Computed values

a Si dangling bond (backed by three O) with added Cl near the interface of SiO2 on Si(110), 4.3 Å into the amorphous SiO2 from interface 2 | HISS (remark: one site in one model; shallow levels aren't counted; a lower structure may be missing) | charge state of lowest formation energy over the whole Si band gap 0.00 e